HfNb₂P (Cmcm) | LAK (remark: doubtful: it includes the strain energy of another functional's geometry) | formation energy -0.8 eV per atom
C₇H₆N₄S (P1̄) | rVV10 | formation energy 0.1 eV per atom
In2GaAl5N8 (Cm) | PBEsol | formation energy -0.9 eV per atom
C16H22Br6F2As2Sn (P-1) | rev-vdW-DF2 (remark: doubtful: the cell isn't fully relaxed) | formation energy -0.2 eV per atom
Sc2In (I4/mmm) | MACE-MPA-0 (machine-learned potential) | formation energy -0.3 eV per atom
FeHfMnRh (P4₂22) | PBEsol | formation energy -0.2 eV per atom
CrMn₃Re₂ (R3̄m) | PBEsol | formation energy -0.1 eV per atom
Mo₄ScW (C2/m) | RPA@r²SCAN | formation energy 0.1 eV per atom